| compound | system | functional | remark | result |
|---|---|---|---|---|
| substitutional Mg at a top-layer Si site of the Si/Ti-terminated TiSi(210) surface | lattice parameters b < c < a | rev-vdW-DF2 | this method missed its lab check on pure metals | substitutional energy of Mg at the Si site (μ_Mg and μ_Si from the pure solids) 1.97 eV; energy of segregation from the corresponding site 5.0 Å deep to this site (negative if favorable) -0.68 eV |
| one Rh-for-Si substitution 1.9 Å deep in NbSi₂(101̄2) with Si termination | - | RPBE on rescaled rev-vdW-DF2 geometries | the same calculation in rev-vdW-DF2 missed its lab check on pure metals | substitutional energy of Rh at the Si site (μ_Rh and μ_Si from the pure solids) 0.85 eV; energy of segregation from the corresponding site 4.1 Å deep to this site (negative if favorable) -0.46 eV |
| Sn substituting for one Ti atom 1.0 Å beneath the Si-terminated (021) surface of C49-TiSi₂ | a < c < b setting, Sn displaced off-site | BEEF-vdW on rescaled rev-vdW-DF2 geometries | the same calculation in rev-vdW-DF2 missed its lab check on pure metals; the real surface would probably be partly covered by its own adatoms; metastable, as the impurity lies lower away from the site | energy change on replacing one titanium atom with tin (source: solid α-tin, sink: solid titanium) 2.15 eV |
| Nb substituting for one Rh atom 0.7 Å beneath the stepped Rh(211) surface | - | rev-vdW-DF2 | this method missed its lab check on pure metals | substitutional energy of Nb at the Rh site (μ_Nb and μ_Rh from the pure solids) -1.82 eV; energy of segregation from the corresponding site 4.5 Å deep to this site (negative if favorable) -0.15 eV |
| Zr substituting for one Ru atom in the top layer of the Al/Ru-terminated RuAl(110) surface | - | rev-vdW-DF2 | this method missed its lab check on pure metals | substitutional energy of Zr at the Ru site (μ_Zr and μ_Ru from the pure solids) -0.77 eV; energy of segregation from the corresponding site 4.2 Å deep to this site (negative if favorable) -1.09 eV |
| one Nb-for-Si substitution 0.4 Å deep in ZrSi₂(021) with Si termination | lattice constants c < a < b, Nb shifts off the site in the relaxed structure | r2SCAN+rVV10 on rescaled rev-vdW-DF2 geometries | the same calculation in rev-vdW-DF2 missed its lab check on pure metals; metastable, as a structure with a displaced host atom lies lower | substitutional energy of Nb at the Si site (μ_Nb and μ_Si from the pure solids) 2.34 eV; energy of segregation from the corresponding site 5.3 Å deep to this site (negative if favorable) -0.27 eV |
| rhodium replacing one silicon atom 2.3 Å beneath the tetragonal MoSi₂(110) surface terminated by molybdenum and silicon | - | RPBE on rescaled rev-vdW-DF2 geometries | the same calculation in rev-vdW-DF2 missed its lab check on pure metals | substitutional energy of Rh at the Si site (μ_Rh and μ_Si from the pure solids) 1.95 eV; energy of segregation from the corresponding site 4.5 Å deep to this site (negative if favorable) -0.46 eV |
| Zn substituted at the Ru position in non-crystalline Ru₇₀Ta₃₀ | mean value over the sites sampled | r2SCAN meta-GGA | not checked against measurements; a learned potential made the glass | substitutional energy with respect to bulk zinc and bulk ruthenium 0.08 eV |
| La substituted at the W position in non-crystalline W₅₀Si₂₀N₃₀ | mean value over the sites sampled | r2SCAN meta-GGA | not checked against measurements; a learned potential made the glass; the glass settled further at some sites | substitutional energy with respect to bulk lanthanum and bulk tungsten 0.61 eV |
| Ti substituted at the Ni position in non-crystalline Ni₆₀Nb₄₀ | mean value over the sites sampled | r2SCAN meta-GGA | not checked against measurements; a learned potential made the glass; only 2 sites gave a value | substitutional energy with respect to bulk titanium and bulk nickel 0.49 eV |
| Rh_Ir in IrAl(110) (Al/Ir-terminated, site depth 0.3 Å) | - | BEEF-vdW on rescaled rev-vdW-DF2 geometries | the same calculation in rev-vdW-DF2 missed its lab check on pure metals | substitutional energy of Rh at the Ir site (μ_Rh and μ_Ir from the pure solids) -0.28 eV; energy of segregation from the corresponding site 4.4 Å deep to this site (negative if favorable) -0.03 eV |
| Ni_Al in NiAl(100) (Al-terminated, top-plane site) | - | rev-vdW-DF2 | this method missed its lab check on pure metals; the clean slab may be magnetic | energy change on replacing one Al with Ni (solid Al and ferromagnetic solid Ni reservoirs) 0.20 eV |
| Nb in place of one Si atom 5.1 Å below the Si/Ti-terminated Ti5Si3(0001) surface | - | r2SCAN+rVV10 on rescaled rev-vdW-DF2 geometries | the same calculation in rev-vdW-DF2 missed its lab check on pure metals; the slab may have a lower magnetic state | substitutional energy of Nb at the Si site (μ_Nb and μ_Si from the pure solids) 3.57 eV |
| V substituted at the Cu position in non-crystalline Cu₅₀Ta₅₀ | mean value over the sites sampled | PBEsol on r2SCAN geometries | not checked against measurements; a learned potential made the glass; only 2 sites gave a value | substitutional energy with respect to bulk vanadium and bulk copper 0.24 eV |
| one Pd-for-Si substitution 1.5 Å deep in IrSi(011) with Si termination | lattice parameters b < a < c | BEEF-vdW on rescaled rev-vdW-DF2 geometries | the same calculation in rev-vdW-DF2 missed its lab check on pure metals; a whole plane shifted sideways, so it may depend on the slab's size | substitutional energy of Pd at the Si site (μ_Pd and μ_Si from the pure solids) 2.66 eV |
| H-doped W(100) (one substitutional dopant, site 1.5 Å below the surface) | vacancy formation included, H at the side of the vacancy | RPBE on rescaled rev-vdW-DF2 geometries | the same calculation in rev-vdW-DF2 missed its lab check on pure metals; metastable, as a structure with a displaced host atom lies over 1 eV lower | H-for-W substitution energy vs. ½ H₂(g) and bulk W 2.13 eV; energy of segregation from the corresponding site 4.6 Å deep to this site (negative if favorable) -1.25 eV |
| Si substituted at the Nb position in non-crystalline NbN | mean value over the sites sampled | RPBE on r2SCAN geometries | not checked against measurements; a learned potential made the glass | substitutional energy with respect to bulk silicon and bulk niobium 1.84 eV |
| H-doped Mo(110) (one substitutional dopant, site 2.1 Å below the surface) | vacancy formation included, H at the side of the vacancy | RPBE on rescaled rev-vdW-DF2 geometries | the same calculation in rev-vdW-DF2 missed its lab check on pure metals; metastable, as the impurity lies lower away from the site | H-for-Mo substitution energy vs. ½ H₂(g) and bulk Mo 2.54 eV; energy of segregation from the corresponding site 4.4 Å deep to this site (negative if favorable) 0.01 eV |
| Sc in place of one Rh atom 0.5 Å below the Si-terminated MnP-type RhSi(011) surface | axes b < a < c, Sc relaxes off the site | r2SCAN+rVV10 on rescaled rev-vdW-DF2 geometries | the same calculation in rev-vdW-DF2 missed its lab check on pure metals | substitutional energy of Sc at the Rh site (μ_Sc and μ_Rh from the pure solids) 0.36 eV; energy of segregation from the corresponding site 3.3 Å deep to this site (negative if favorable) -0.66 eV |
| Re on Ta's site in amorphous TaC | mean over sites | RPBE on r2SCAN geometries | not checked against measurements; a learned potential made the glass | substitutional energy with respect to bulk rhenium and bulk tantalum 1.50 eV |
| Sb substituted at the Zr position in non-crystalline Ni₅₀Zr₅₀ | mean value over the sites sampled | PBEsol on r2SCAN geometries | not checked against measurements; a learned potential made the glass; only 2 sites gave a value | substitutional energy with respect to bulk antimony and bulk zirconium -0.69 eV |
| W-doped Ru(101̄1) (one substitutional dopant, site 0.3 Å below the surface) | - | RPBE on rescaled rev-vdW-DF2 geometries | the same calculation in rev-vdW-DF2 missed its lab check on pure metals | substitutional energy of W at the Ru site (μ_W and μ_Ru from the pure solids) 0.09 eV; energy of segregation from the corresponding site 4.4 Å deep to this site (negative if favorable) 0.34 eV |
| Pd substituting for one Al atom at a depth of 4.3 Å in Al/Rh-terminated RhAl(110) | - | BEEF-vdW on rescaled rev-vdW-DF2 geometries | the same calculation in rev-vdW-DF2 missed its lab check on pure metals | substitutional energy of Pd at the Al site (μ_Pd and μ_Al from the pure solids) 2.42 eV |
| Au on W's site in amorphous W64B20N16 | mean over sites | r2SCAN meta-GGA | not checked against measurements; a learned potential made the glass | substitutional energy with respect to bulk gold and bulk tungsten 1.78 eV |
| Rh in place of one Si atom in the top plane of the Si-terminated TaSi2(10-12) surface | Rh relaxes off the site | r2SCAN+rVV10 on rescaled rev-vdW-DF2 geometries | the same calculation in rev-vdW-DF2 missed its lab check on pure metals | substitutional energy of Rh at the Si site (μ_Rh and μ_Si from the pure solids) 1.21 eV; energy of segregation from the corresponding site 4.2 Å deep to this site (negative if favorable) -0.05 eV |
| B substituted at the Ta position in non-crystalline Ta₄N | mean value over the sites sampled | RPBE on r2SCAN geometries | not checked against measurements; a learned potential made the glass | substitutional energy with respect to bulk boron and bulk tantalum 0.79 eV |
| Re on Ti's site in amorphous Ru50Ti50 | mean over sites | RPBE on r2SCAN geometries | not checked against measurements; a learned potential made the glass; only 1 site gave a value | substitutional energy with respect to bulk rhenium and bulk titanium 0.99 eV |
| Zr substituting for one Si atom in the top layer of the Ni/Si-terminated NiSi(111) surface | lattice parameters b < a < c | r2SCAN+rVV10 on rescaled rev-vdW-DF2 geometries | the same calculation in rev-vdW-DF2 missed its lab check on pure metals | substitutional energy of Zr at the Si site (μ_Zr and μ_Si from the pure solids) -0.35 eV; energy of segregation from the corresponding site 4.9 Å deep to this site (negative if favorable) -1.02 eV |
| Ti substituted at the Ni position in non-crystalline Ni₅₀Ta₅₀ | mean value over the sites sampled | r2SCAN meta-GGA | not checked against measurements; a learned potential made the glass; only 2 sites gave a value | substitutional energy with respect to bulk titanium and bulk nickel 0.53 eV |
| Sc substituting for one Ru atom at a depth of 4.2 Å in Ru/Si-terminated RuSi(110) (CsCl structure) | - | r2SCAN+rVV10 on rescaled rev-vdW-DF2 geometries | the same calculation in rev-vdW-DF2 missed its lab check on pure metals | substitutional energy of Sc at the Ru site (μ_Sc and μ_Ru from the pure solids) 1.67 eV |
| Pt substituted for one N atom 0.8 Å below the N-terminated ε-TaN(101̄1) surface | platinum relaxes away from the ideal site | RPBE on rescaled rev-vdW-DF2 geometries | the same calculation in rev-vdW-DF2 missed its lab check on pure metals | substitution energy E_sub, Pt on N site, μ_Pt = μ(bulk Pt), μ_N = μ(NH₃, gas) − 3/2 μ(H₂) 0.44 eV; energy of segregation from the corresponding site 4.8 Å deep to this site (negative if favorable) -5.59 eV |
| Sc substituting for one Ir atom 4.6 Å beneath the stepped Ir(211) surface | - | rev-vdW-DF2 | this method missed its lab check on pure metals | substitutional energy of Sc at the Ir site (μ_Sc and μ_Ir from the pure solids) -1.98 eV |